Computed values

Calculations on an O atom (bonded to 2 Ga and 1 Zn; 3.90 Å from the defect) at an O vacancy holding one H (charge -1; as H on metal; the missing O was bonded to 1 In, 1 Ga and 2 Zn; nearest metals In at 1.6 Å, Ga at 1.6 Å, Zn at 2.5 Å, Ga at 2.9 Å and Zn at 2.9 Å) in amorphous In-Ga-Zn-O (In:Ga:Zn = 1:1:2) with HSE06 on r²SCAN geometries (remark: such values missed their lab check; a learned potential made the glass; metals trap two of the electrons, and in HSE06 such forms are almost never as stable as charge +1) yield a C_Q(¹⁷O) of 5.54 MHz. Calculations on a surface O atom (bonded to 2 Zr, and to Zr of the adsorbate; 0.6 Å below the adsorbate-free surface's top heavy atom; one of 2 alike) beside the adsorbed product of the step O-H* + ZrCp(NMe2)3 → O-Zr(C5H5)(NMe2)2* + HNMe2 on hydroxylated monoclinic ZrO$_2$ (001) facet with 7.5 μ-OH groups per nm² (coverage 0.93 × 10¹⁴ cm⁻²) with PBEsol ΔSCF on r²SCAN+rVV10 geometries (remark: its lab check passed, but had no case like this; the product may have lower forms) yield an O 1s BE (vs. E$_{vac}$ of the adsorbate-free surface, one-point calibration to experiment) of 534.74 eV and an O 1s BE shift from the substrate signal of -0.39 eV. Calculations on the metathesis reaction MoO$_2$Cl$_2$ + Ga(CH$_3$)$_3$ → MoO$_2$(CH$_3$)Cl + Ga(CH$_3$)$_2$Cl in the gas phase with ωB97M-V//ωB97X-D3(BJ) (remark: not checked against measurements) yield a heat of reaction ΔH at 298 K of -34.2 kJ mol⁻¹, a reaction Gibbs energy Δ$_r$G at 100 °C and 1 bar of -37.7 kJ mol⁻¹, a reaction Gibbs energy Δ$_r$G at 200 °C and 1 bar of -39.0 kJ mol⁻¹, a reaction Gibbs energy Δ$_r$G at 300 °C and 1 bar of -40.4 kJ mol⁻¹ and a reaction Gibbs energy Δ$_r$G at 400 °C and 1 bar of -41.9 kJ mol⁻¹. With rev-vdW-DF2, we obtain for the transition state for diffusion of F into the Si/Ti-terminated C54-TiSi2(131) surface (axes a < b < c, the most weakly bound atom of an adsorbed layer of 5.4 F atoms/nm² (4 per cell), with the others left on the surface, between its most stable site on the surface and that up to 2.15 Å deep) (remark: the saddle leads to a state with a displaced host atom) a h_F above the clean-surface top atomic plane of -0.42 angstrom, a shortest F–Si distance of 1.87 angstrom, a shortest F–Ti distance of 1.98 angstrom, a shortest distance from this fluorine atom to another fluorine atom of the layer of 3.00 angstrom and a Bader charge of the fluorine atom of -0.90 e. With r²SCAN on r²SCAN+rVV10 geometries, we obtain for a surface Hf atom (bonded to 4 O, and to 2 F of the adsorbate; 0.9 Å below the adsorbate-free surface's top heavy atom) beside reacted NF3 (split into N (on O) and 3 × F (on Hf)) on clean monoclinic HfO$_2$(001) slab (coverage 0.95 × 10¹⁴ cm⁻²) (remark: the surface is metastable, as it has a lower form; other products may be lower) a Bader effective charge of hafnium in the ground state of 2.65 e and a net Bader charge of the core-ionized hafnium atom, core-hole charge included of 2.82 e. With rev-vdW-DF2//r²SCAN+rVV10, we obtain for the etch step *IrO2 + *O → IrO3(g) (the Ir is an adatom, and takes O from the terrace) on Ir(111) with 8.8 O per nm² on its terrace (1.02 nm² cell) (remark: not checked against measurements; a higher saddle may lie on the way; its electronic state is in doubt) a kinetic barrier of 0.68 eV and a reverse barrier from the adsorbed products of 0.92 eV. Calculations on one additional S atom incorporated in an amorphous WN matrix (single supercell, lowest-energy position, d(W) = 2.33, 2.39, 2.46, 2.68 Å) with r2SCAN (remark: a most stable site has a host atom moved to another place, and a lower one may have been missed; a learned potential made the glass) yield a S vibrational frequency (frozen host, lowest of three modes) of 278 cm^-1, a S vibrational frequency (host atoms fixed, middle of three modes) of 356 cm^-1 and a highest of the three normal-mode frequencies of sulfur in a rigid host of 394 cm^-1. With optB88-vdW//rev-vdW-DF2, we obtain for the bond-breaking step MoF$_5$* → MoF$_4$* + F* on oxygen-precovered molybdenum (110), 10.7 O nm⁻² (1.12 nm² surface supercell) (remark: the same calculation in rev-vdW-DF2 missed its lab check on clean surfaces' barriers; the layer rearranges into a higher form than its reference, and a lower one may exist; an adsorbed state may be short-lived; it may split as it lands; the layer has a lower arrangement that the search missed; the barrier may be too high, as the path starts above the reactants' lowest state) a reaction barrier measured from the adsorbed reactant of 1.01 eV. With rev-vdW-DF2, we obtain for Pd replacing one Ni atom at a depth of 0.7 Å in Ni-terminated δ-Ni$_2$Si(100) (crystal axes b, a, c in order of increasing length) a h_Pd above the clean-surface top atomic plane of -0.20 angstrom, a displacement Δr of Pd from its nominal lattice site of 0.48 angstrom, a shortest Pd–Si distance of 2.36 angstrom, a shortest Pd–Ni distance of 2.65 angstrom, a Bader charge of the palladium atom of -0.61 e and a maximum atomic displacement d$_{max}$ in the host of 0.10 angstrom. Calculations on an In atom (bonded to 5 O; 3.71 Å from the defect) at an O vacancy (charge +2; the missing O was bonded to 1 In and 2 Ga; nearest metals Ga at 1.8 Å, In at 1.9 Å, Ga at 2.9 Å, Ga at 3.2 Å and In at 3.7 Å) in a-InGaO (In:Ga = 1:1) with HSE06 on r²SCAN geometries (remark: such values missed their lab check, which had only other elements; a learned potential made the glass) yield a ¹¹⁵In C_Q of 168 MHz. With PBEsol, we obtain for substitutional Ta on the Al site at the Σ3 (111)[1$\bar{1}$0] symmetric tilt grain boundary of CsCl-type RuAl (Γ = 1/0.62 atoms/nm²) (remark: not checked against measurements; the fracture surfaces are metastable) a ΔW$_{sep}$ per solute atom (Rice-Wang), solute at the most stable site of either fracture surface, negative for embrittlement of -0.69 eV. With r2SCAN, we obtain for InSb (F-43m) with Cd on 3.12% of the In sites (4.5×10²⁰ cm⁻³) (periodic array of neutral dopants, at the undoped r2SCAN+rVV10 lattice, no spin-orbit coupling) (remark: the same calculation in HSE06 missed its lab check) an increase in the optical gap ΔE$_g$,opt of 0.405 eV, an optical effective mass of holes m*$_{opt}$ of 0.377 mₑ and a ħω_p of 1.28 eV. With RPBE+D4, we obtain for Zn substituting for Al at the coincidence interface of Al-terminated θ-CuAl2(001) with two sheets of graphene (one solute atom per 1.08 nm², matched at 3:20 surface cells, rotated by 15°, graphene strained by 3.5% and -0.4%) (remark: the same calculation in r2SCAN missed its lab check; an idealized interface, with no sites tried inside the graphene; its dispersion energy is unsure; its electronic state is unsure) a ΔW$_{sep}$ per solute atom (Rice-Wang), solute on the CuAl$_2$ fracture surface, negative for embrittlement of 0.01 eV. With LAK on r²SCAN geometries, we obtain for hafnium-doped InP (F-43m) with a dopant concentration of 6.1×10²⁰ atoms/cm³ (3.12% of the indium replaced) (neutral dopants in a periodic supercell, lattice constants fixed at the undoped r2SCAN+rVV10 values, without SOC) (remark: the same calculation in HSE06 missed its lab check; dopant states pin the Fermi level, so the carrier count is an estimate) a calculated dopant-induced band-gap change ΔE$_g$ between host-derived band edges of 0.137 eV. Calculations on gaseous As(tBu)Cl2 (name: (tert-butyl)dichloroarsine) with binary-encounter-Bethe (BEB) theory on G0W0 levels//ωB97X-D3(BJ) (remark: not checked against measurements) yield a total electron ionization cross section at 10 eV of 0.0816 Å², a total electron ionization cross section at 12 eV of 0.631 Å², a total electron ionization cross section at 15 eV of 3.20 Å², a total electron ionization cross section at 20 eV of 8.51 Å², a total electron ionization cross section at 30 eV of 15.9 Å² and a total electron ionization cross section at 50 eV of 21.5 Å². With r²SCAN+rVV10, we obtain for polar o-ZrO$_2$ co-doped with cation-site Al (6.25%) and anion-site H (3.12%) (no applied stress, random alloy modelled by one Zr$_{30}$Al$_2$O$_{62}$H$_2$ SQS, single-domain, axis convention: 1 the longest axis, 3 parallel to P on the fluorite-referenced branch) (remark: not checked against measurements) a piezoelectric stress coefficient e$_{33}$ of -1.99 C m⁻², a piezoelectric stress coefficient e$_{31}$ of -1.72 C m⁻², a piezoelectric stress coefficient e$_{32}$ of -1.92 C m⁻², a piezoelectric stress coefficient e$_{15}$ of -0.25 C m⁻² and a piezoelectric stress coefficient e$_{24}$ of 0.76 C m⁻². Calculations on Sn on In's site next to interstitial O in bixbyite In2O3 [Ia-3] (charge 0, spin 1/2, on the In site with 6 O at a mean 2.19 Å, about C1 symmetry, nucleus: In with 6 O at 2.11 to 2.22 Å, 2.11 Å from the atom with the most spin) with HSE06 (remark: this charge is never the stable one; the isotropic part lacks core polarization) yield an isotropic part of the ¹¹⁵In hyperfine interaction of -76.1 MHz and a ¹¹⁵In anisotropic HF coupling A$_{aniso}$ (A∥ = A$_{iso}$ + 2A_aniso) of -2.21 MHz. Calculations on In substituting for Ga adjacent to a Ga-site vacancy in GaN (charge 0, spin 3/2, about Cs symmetry, nucleus: Ga with 4 N at 1.92 to 1.95 Å, 3.88 Å from the atom with the most spin, mean of 2 alike) with r²SCAN on HSE06 geometries (remark: the isotropic part lacks core polarization; in a test radical the isotropic part was over 25% off the all-electron value) yield an isotropic hf interaction constant a of ⁶⁹Ga of -34.3 MHz and a ⁶⁹Ga anisotropic hyperfine parameter b (A∥ = a + 2b) of -0.26 MHz. With r²SCAN with a full core hole, we obtain for the mean spectrum of 8 random O atoms in a-InGaZnO$_4$ model prepared by cooling at 3 K/ps (defect-free, melt-quenched sample 8, broadened by 1 eV, energy scale aligned to the experimental peak of ZnO) (remark: not checked against measurements; a learned potential made the glass) a maximum cross section σ$_{max}$ of the sole O K-edge absorption peak of 0.97 Mb. With LAK ΔSCF on r²SCAN geometries, we obtain for an O atom (neighbours Zn at 1.92 Å (which has 4 O), Zn at 1.95 Å (3 O), Zn at 1.98 Å (4 O), Zn at 2.05 Å (4 O); 2.71 Å from the defect) at an O vacancy (charge 0; the missing O was bonded to 1 In and 3 Zn; nearest metals Zn at 1.5 Å, Zn at 1.5 Å, In at 2.1 Å, Zn at 2.5 Å and Zn at 3.0 Å) in a-InZnO (In:Zn = 1:3) (remark: not checked against measurements; a learned potential made the glass; it may ionize in a larger cell) an O 1s core-level shift (CLS) from the mean O binding energy in the pristine film of -0.20 eV. Calculations on gaseous 1,2,4,5-C6H2F4 (name: 1,2,4,5-tetrafluorobenzene) with G0W0@ωB97X-D3(BJ)//ωB97X-D3(BJ) yield a binding energy of the occupied level numbered 1 from the HOMO, degenerate sets counted once of 9.6 eV, a binding energy of the occupied level numbered 2 from the HOMO, degenerate sets counted once of 10.3 eV, a binding energy of the occupied level numbered 3 from the HOMO, degenerate sets counted once of 13.0 eV, a binding energy of the occupied level numbered 4 from the HOMO, degenerate sets counted once of 14.0 eV, a binding energy of the occupied level numbered 5 from the HOMO, degenerate sets counted once of 14.1 eV and a binding energy of the occupied level numbered 6 from the HOMO, degenerate sets counted once of 15.0 eV. With PBEsol on HSE06 geometries, we obtain for F substituting for O adjacent to La substituting for Al in alpha-Al$_2$O$_3$ [No. 167] (charge 0, spin 1/2, about C1 symmetry, nucleus: O with 4 Al at 1.87 to 2.01 Å, 2.01 Å from the atom with the most spin) (remark: this charge is never the stable one) an isotropic ¹⁷O hyperfine constant A$_{iso}$ of -49.3 MHz, an anisotropic part b of the ¹⁷O hyperfine interaction (A∥ = a$_{iso}$ + 2b) of -4.11 MHz, a ¹⁷O C$_Q$ of 2.17 MHz and an atomic spin population (Voronoi partitioning) of 0.033 electrons. Calculations on the reaction Si-O + HCl → Si-Cl + H-O of one molecule with one Si-O bond in glassy Si$_4$O$_5$N$_2$ (at one 1.64 Å bond picked for a low transition state and for a low product, with the attacked Si bonded to 3 O and 1 N, and the leaving O to 2 Si at an angle of 94° to the bond, at the transition state) with r²SCAN+rVV10 (remark: a learned potential made the glass) yield a QTAIM charge of the attacked Si center of 3.18 e, a Bader charge of the leaving oxygen of -1.56 e, a Bader charge of the chlorine from the molecule of -0.72 e and a QTAIM charge of the transferred H atom of 0.65 e. Calculations on a Cl atom (in Cl3Si; bonded to Si; Cl-Si 2.07 Å; one of 2 alike) of the adsorbed product of the step Si2Cl6 → SiCl3* + SiCl3* (SiCl3 = trichlorosilyl) on adsorbate-free wurtzite-type ZnO(10$\bar{1}$0) (coverage 0.75 × 10¹⁴ cm⁻²) with r²SCAN ΔSCF on r²SCAN+rVV10 geometries (remark: its lab check passed, but had no case like this; the product may have lower forms) yield a Cl 2p3/2 BE (vs. E$_{vac}$ of the adsorbate-free surface, one-point calibration to experiment) of 204.56 eV.